DFT results

formula  symmetry  system  method  remark  ⁶⁷Zn Fermi contact parameter a [MHz]  axial hyperfine parameter b(⁶⁷Zn) (where A∥ = a + 2b) [MHz]
wurtzite ZnO  P6$_{3}$mc  C on the O site, charge 0, spin 1, about C1 symmetry, nucleus: Zn with 3 O at 1.95 to 1.99 Å and 1 C at 2.04 Å, 2.04 Å from the atom with the most spin  r²SCAN on HSE06 geometries  the isotropic part lacks core polarization  25.8  6.08
ZnGaInO$_{4}$  P2/m  complex of a H interstitial defect and an O interstitial, Ga and Zn ordered in rows, charge 0, spin 1/2, about C1 symmetry, nucleus: Zn with 5 O at 1.96 to 2.05 Å, 2.05 Å from the atom with the most spin  DD-PBE0 on HSE06 geometries  this charge is never the stable one; the isotropic part lacks core polarization  -19.4  0.97
diamond cubic Si  Fd$\bar{3}$m  complex of Zn at a substitutional site and Zn at a substitutional site, charge +1, spin 1/2, about C2h symmetry, nucleus: Zn with 3 Si at 2.37 to 2.41 Å and 1 Zn at 2.77 Å, part of the defect, 2.37 Å from the atom with the most spin, mean of 2 alike  r²SCAN on HSE06 geometries  probably depends on the cell's size; sensitive to the k-mesh; the isotropic part lacks core polarization  -10.8  4.57
cubic In$_{2}$O$_{3}$  -  complex of Zn on the In site and an In-site vacancy, charge -1, spin 1/2, on the In site with 6 O at a mean 2.18 Å and the In site with 6 O at a mean 2.19 Å, about C1 symmetry, nucleus: Zn with 5 O at 2.04 to 2.17 Å, part of the defect, 2.73 Å from the atom with the most spin  HSE06  the isotropic part lacks core polarization  -2.15  0.30